Calculated properties

Formula, Case, Method, Remark, Result
"methylated amorphous SiO2 as a model for SiOCH, with 2.8 Si–CH3 nm⁻² and 1.4 OH nm⁻²", "inhibitor layer of phenylphosphonic acid (bound by PhPO3H2 + OH* → PC6H6O3* + H2O), surface cell area 1.45 nm²", optB88-vdW//r2SCAN+rVV10, r2SCAN+rVV10 missed its lab check on layers' densities and losses; another form might fill its gaps; one patch of a glass that a learned potential made; the slab may have a lower form; this layer may not form, stepwise reaction energy per added molecule for a coverage increase from 0 to 0.7 molecules/nm² -0.73 eV; stepwise reaction energy per added molecule for a coverage increase from 0.7 to 1.4 molecules/nm² 0.28 eV
amorphous Si3N4 with 4.3 NH2 and 4.3 NH per nm², "inhibitor layer of iodoethane (bound by EtI + H* → C2H5* + HI), 1.16 nm² cell", optB88-vdW//r2SCAN+rVV10, r2SCAN+rVV10 missed its lab check on layers' densities and losses; one patch of a glass that a learned potential made; the slab has a lower form; this layer may not form, stepwise reaction energy per added molecule for a coverage increase from 0 to 0.9 molecules/nm² 0.08 eV; stepwise reaction energy per added molecule for a coverage increase from 0.9 to 1.7 molecules/nm² 0.14 eV; stepwise reaction energy per added molecule for a coverage increase from 1.7 to 2.6 molecules/nm² 0.19 eV; stepwise reaction energy per added molecule for a coverage increase from 2.6 to 3.4 molecules/nm² 0.12 eV; stepwise reaction energy per added molecule for a coverage increase from 3.4 to 4.3 molecules/nm² 0.06 eV
clean Mo(110), "inhibitor layer of butyltrihydroxysilane (bound by Si(nBu)(OH)3 → SiC4H11O3* + ½ H2), surface cell area 1.54 nm²", r2SCAN+rVV10, this method missed its lab check on layers' densities and losses, stepwise reaction energy per added molecule for a coverage increase from 0 to 0.7 molecules/nm² -2.73 eV; stepwise reaction energy per added molecule for a coverage increase from 0.7 to 1.3 molecules/nm² -2.83 eV; stepwise reaction energy per added molecule for a coverage increase from 1.3 to 2 molecules/nm² -2.87 eV; stepwise reaction energy per added molecule for a coverage increase from 2 to 2.6 molecules/nm² -2.90 eV; stepwise reaction energy per added molecule for a coverage increase from 2.6 to 3.3 molecules/nm² -2.87 eV; stepwise reaction energy per added molecule for a coverage increase from 3.3 to 3.9 molecules/nm² -2.87 eV
bare (0001) surface of α-Al2O3, "ordered monolayer of the sulfonic acid C18H38O3S (R-SO3H → RSO3* + H*, R = octadecyl, H* on a surface anion)", optB88-vdW on rev-vdW-DF2 geometries, "not checked against measurements; a small difference, which magnifies errors", grafting energy per additional molecule between grafting densities of 2.56 and 3.41 nm⁻² (negative = favourable) -5.5 eV; grafting energy per additional molecule between grafting densities of 3.41 and 5.11 nm⁻² (negative = favourable) -3.3 eV
clean Cu2O(111), "ordered monolayer of the phosphonic acid C10H6F17O3P (R-PO(OH)2 → RPO3H* + H*, R = 1H,1H,2H,2H-perfluorodecyl, H* on a surface anion)", rev-vdW-DF2, "not checked against measurements; a non-stoichiometric surface may be more stable; a small difference, which magnifies errors; at one density or more, a proton has passed between the heads, so the equation gives their average form; at one density or more, includes a rearrangement of the surface; at one density or more, protons moved, so the layer isn't quite the equation's product", grafting energy per additional molecule between grafting densities of 1.61 and 2.15 nm⁻² (negative = favourable) -3.3 eV
clean W(110), "ordered monolayer of the carboxylic acid C19H38O2 (R-COOH → RCOO* + ½ H2, R = octadecyl)", BEEF-vdW on rev-vdW-DF2 geometries, "not checked against measurements; a small difference, which magnifies errors", grafting energy per additional molecule between grafting densities of 4.04 and 4.72 nm⁻² (negative = favourable) -5.5 eV
clean Ru(0001), "inhibitor layer of 1,2,4-triazole (bound by triazole → C2H3N3*), surface cell area 1.57 nm²", optB88-vdW//r2SCAN+rVV10, r2SCAN+rVV10 missed its lab check on layers' densities and losses, stepwise reaction energy per added molecule for a coverage increase from 3.8 to 4.4 molecules/nm² -1.80 eV
bare anatase TiO2(101), "ordered monolayer of the carboxylic acid C7H6O2 (R-COOH → RCOO* + H*, R = phenyl, H* on a surface anion)", optB88-vdW on rev-vdW-DF2 geometries, "not checked against measurements; a small difference, which magnifies errors", grafting energy per additional molecule between grafting densities of 2.58 and 3.45 nm⁻² (negative = favourable) -1.9 eV
bare monoclinic HfO2(-111), "ordered monolayer of the thiol C12H23F3S (R-SH → RS* + H*, R = 12,12,12-trifluorododecyl, H* on a surface anion)", BEEF-vdW on rev-vdW-DF2 geometries, "not checked against measurements; a small difference, which magnifies errors; at one density or more, protons moved, so the layer isn't quite the equation's product", grafting energy per additional molecule between grafting densities of 2.29 and 4.58 nm⁻² (negative = favourable) -0.2 eV
bare Co(0001), "ordered monolayer of the phosphonic acid C12H27O3P (R-PO(OH)2 → RPO3* + H2, R = dodecyl)", r2SCAN+rVV10 on rev-vdW-DF2 geometries, "not checked against measurements; a small difference, which magnifies errors", grafting energy per additional molecule between grafting densities of 3.17 and 3.81 nm⁻² (negative = favourable) -0.2 eV; grafting energy per additional molecule between grafting densities of 3.81 and 4.76 nm⁻² (negative = favourable) -6.9 eV
clean Cu(111), "ordered monolayer of the alkyne C8H6 (R-C≡CH → RCC* + ½ H2, R = phenyl)", r2SCAN+rVV10 on rev-vdW-DF2 geometries, "not checked against measurements; a small difference, which magnifies errors", grafting energy per additional molecule between grafting densities of 3.64 and 4.55 nm⁻² (negative = favourable) -1.4 eV; grafting energy per additional molecule between grafting densities of 4.55 and 5.21 nm⁻² (negative = favourable) -0.7 eV
H-capped Si(111) (every first-layer Si bearing a single H), "ordered monolayer of the alkene C13H26 (Si-H* + R-CH=CH2 → Si-CH2CH2R*, R = undecyl)", BEEF-vdW on rev-vdW-DF2 geometries, "not checked against measurements; a small difference, which magnifies errors", grafting energy per additional molecule between grafting densities of 3.13 and 3.91 nm⁻² (negative = favourable) -1.0 eV; grafting energy per additional molecule between grafting densities of 3.91 and 5.21 nm⁻² (negative = favourable) 2.5 eV
pristine TiN(100), "inhibitor layer of diethyl sulfide (bound by Et2S → C2H5S* + C2H5*), surface cell area 1.78 nm²", RPBE//r2SCAN+rVV10, r2SCAN+rVV10 missed its lab check on layers' densities and losses, stepwise reaction energy per added molecule for a coverage increase from 0 to 0.6 molecules/nm² -0.08 eV; stepwise reaction energy per added molecule for a coverage increase from 0.6 to 1.1 molecules/nm² 0.14 eV; stepwise reaction energy per added molecule for a coverage increase from 1.1 to 1.7 molecules/nm² 0.17 eV; stepwise reaction energy per added molecule for a coverage increase from 1.7 to 2.2 molecules/nm² 1.00 eV
OH-terminated wurtzite ZnO(0001) with a bridging hydroxyl density of 5.6 nm⁻², "inhibitor layer of (dimethylamino)trimethylsilane (bound by SiMe3(NMe2) + H* → SiC3H9* + C2H7N), surface cell area 1.44 nm²", ωB97M-V//r2SCAN+rVV10, r2SCAN+rVV10 missed its lab check on layers' densities and losses; this layer may not form, stepwise reaction energy per added molecule for a coverage increase from 0 to 0.7 molecules/nm² -1.05 eV; stepwise reaction energy per added molecule for a coverage increase from 0.7 to 1.4 molecules/nm² -1.11 eV; stepwise reaction energy per added molecule for a coverage increase from 1.4 to 2.1 molecules/nm² -1.20 eV; stepwise reaction energy per added molecule for a coverage increase from 2.1 to 2.8 molecules/nm² -1.29 eV; stepwise reaction energy per added molecule for a coverage increase from 2.8 to 3.5 molecules/nm² 0.48 eV
clean Pt(111), "inhibitor layer of butanal (bound by butanal → C4H7O* + ½ H2), surface cell area 1.67 nm²", optB88-vdW//r2SCAN+rVV10, r2SCAN+rVV10 missed its lab check on layers' densities and losses, stepwise reaction energy per added molecule for a coverage increase from 4.2 to 4.8 molecules/nm² -0.89 eV; stepwise reaction energy per added molecule for a coverage increase from 4.8 to 5.4 molecules/nm² -0.49 eV; stepwise reaction energy per added molecule for a coverage increase from 5.4 to 6 molecules/nm² 0.11 eV